DFT results

We ran r2SCAN + T-matrix and Boltzmann transport on N in an interstitial position in 4H-SiC (space group P63mc) (4H polytype, charge -1, no free-carrier scattering, 1e20 defects/cm³) (remark: this method missed its lab check on dopants that give free carriers; the defect's scattering is probably a little low) and found that its average inverse phonon lifetime due to defects at 2 THz is 0.53 ns⁻¹, its average inverse phonon lifetime due to defects at 3 THz is 4.1 ns⁻¹, its average inverse phonon lifetime due to defects at 4 THz is 37 ns⁻¹, its average inverse phonon lifetime due to defects at 6 THz is 67 ns⁻¹, its average inverse phonon lifetime due to defects at 8 THz is 110 ns⁻¹ and its average inverse phonon lifetime due to defects at 12 THz is 93 ns⁻¹.
When [CH3][N]1[Si]2[N]([CH3])[C]12[CH3]* → cyclo[C(CH3)N(CH3)SiN(CH3)]* over Co(0001) is calculated with harmonic transition-state theory on rev-vdW-DF2 (remark: this method missed its lab check on barriers; an earlier saddle may be higher; further bonds break past the saddle), the log10 of the forward rate constant in s⁻¹ at 200 °C is 3.3, the log10 of the forward rate constant in s⁻¹ at 300 °C is 4.3, the log10 of the forward rate constant in s⁻¹ at 400 °C is 5.1 and the log10 of the reverse rate constant in s⁻¹ at 300 °C is 10.4.
When the band of the O-H stretch of weakly hydrogen-bonded OH bonded to Si (one mode per cell) at the reacting site after the step O-H* + Hf(MeCp)2Me(OMe) → O-Hf(MeCp)Me(OMe)* + MeCpH on α-cristobalite SiO2(101) surface with 4.9 single silanol groups per nm² (1.6 nm² cell) is calculated with r2SCAN+rVV10 (remark: not checked against measurements; the product may have lower forms), the IR intensity per cell with the field normal to the surface is 0.4 km/mol.
We ran PBEsol ΔSCF on r2SCAN+rVV10 geometries on a C atom (in C2H6Ga; bonded to 3 H and Ga; one of 2 alike) of the adsorbed product of the step O-H* + GaMe3 → O-GaMe2* + CH4 on hydroxylated rutile SnO2(110), with 4.7 terminal OH and 4.7 bridging OH per nm² (coverage 0.78 per nm²) (remark: its lab check passed, but had no case like this; the product may have lower forms) and found that its E_B(C 1s) (adsorbate-free surface E_vac = 0, calibrated to one experimental line) is 288.64 eV.
When antipolar orthorhombic (Pbca) Hf0.5Zr0.5O2 with La on 6.25% of the cation sites, Ce on 3.12% of the cation sites and compensating vacancies on 1.56% of the O sites (stress-free, one quasi-random Zr15Hf14La2CeO63 cell) is calculated with r2SCAN+rVV10, the effective number of nearest neighbors of La is 6.6, the mean La bond length is 2.392 Å, the effective number of nearest neighbors of Hf is 6.7, the mean Hf bond length is 2.130 Å, the effective number of nearest neighbors of Zr is 6.7 and the mean Zr bond length is 2.152 Å.
We ran rev-vdW-DF2 on splitting of CH3OH* into CH3* and OH* on the (111) face of iridium with preadsorbed chlorine at 7.8 × 10¹⁴ cm⁻² (1.03 nm² cell) (remark: the search may have missed a lower arrangement of the layer; a lower path, on which other bonds change too, may exist) and found that its C–O distance in the transition state, breaking bond is 2.08 Å, its ν_imag of the transition state (magnitude, slab frozen) is 540 cm-1, its net adsorbate charge at the transition state from Bader analysis is -0.05 e and its ΔZPE‡ (forward) is -0.12 eV.
We ran HSE06-D3(BJ)//r2SCAN+rVV10 on the etch step HF(g) → F (on 1 Ta) + H (on 1 OH) (HF splitting its H-F bond, starting over Ta and O) on amorphous Ta2O5 with 4.7 OH per nm² (1.27 nm² cell) (remark: not checked against measurements; one patch of a glass that a learned potential made; the surface is metastable, as it has a lower form) and found that its adsorption energy of the pre-reaction complex (negative if exothermic) is -0.95 eV, its relative energy of the product (separated reactants = 0) is -0.58 eV and its ΔE_min of the same dissociation, separated reactants → lowest product found, any bonding is -1.08 eV.
When an O atom (bonded to 3 Ga at 1.83 to 1.91 Å) (the 4th highest in coupling of 5 such) in amorphous Ga2O3 (defect-free, quenched sample 5) is calculated with LAK on r2SCAN geometries (remark: such values missed their lab check; a learned potential made the glass), the C_Q (e²qQ/h) of ¹⁷O is 5.32 MHz.
When an ordered monolayer of the thiol C11H22S (R-SH → RS* + H*, R = undec-10-enyl, H* on a surface anion) on bare GaN(10-10) (2.43 molecules per nm², 2 per cell) is calculated with optB88-vdW on rev-vdW-DF2 geometries (remark: this kind of calculation missed its lab check; such changes were mostly too negative), the ΔΦ (vacuum level shift, no band bending) is -0.69 eV.
We ran PBEsol on r2SCAN+rVV10 geometries on (001)-oriented o-HfO2 (Pca2_1) between two shorted SrVO3(001) electrodes terminated by VO2 planes (8 cation planes thick, cubic perovskite SrVO3 strained to fit the film, abrupt single-domain model, polarization counted from cubic fluorite) (remark: the same calculation in r2SCAN+rVV10 missed its lab check; the electrode is strained by up to 7.2%; an electrode reconstructed; sensitive to spin; includes any change in the interface's bonding) and found that its electron barrier with polarization pointing away from the electrode minus that with it pointing toward the electrode is -0.82 eV.
When CH3N(CH2)CH2CH2N(CH3)CH3* dissociation to CH3N(CH3)CH2CH2N(CH2)CH2* + H* on the CoSi2(110) surface exposing both Co and Si is calculated with harmonic transition-state theory on RPBE//rev-vdW-DF2 (remark: the barrier may be too low, as DFT didn't follow the whole path), the log10 of the forward rate constant in s⁻¹ at 200 °C is 1.9, the log10 of the forward rate constant in s⁻¹ at 300 °C is 3.8, the log10 of the forward rate constant in s⁻¹ at 400 °C is 5.1 and the log10 of the reverse rate constant in s⁻¹ at 300 °C, per site at unit coverages is 6.0.
We ran HSE06-D3//r2SCAN+rVV10 on EtOH adsorbed on β-Si3N4(10-10) with 4.5 NH2 and 4.5 NH per nm² (coverage 0.76 per nm², intact) (remark: not checked against measurements) and found that its E_ads (negative for stable adsorption) is -0.80 eV.